| Compound | Space group | Method | Drude plasma frequency [eV] | Square root of the mean-square Fermi velocity [×10⁵ m/s] | ρλ [×10⁻¹⁶ Ω m²] | Lowest plasma frequency ωp [eV] | Plasma frequency along the direction where it is highest [eV] | Figure of merit ρλ along the optimal transport axis [×10⁻¹⁶ Ω m²] |
|---|---|---|---|---|---|---|---|---|
| monoclinic BiRhAs | #14 | DFT (r2SCAN) | 0.85 | 2.88 | 218 | 0.57 | 1.00 | 159 |